First-principles data

ordered Sn0.5Ge0.5Se0.75S0.25, 2D sheet / rev-vdW-DF2 / energy of mixing from SnGeSe2 and SnGeS2 as such sheets -3.706 meV/atom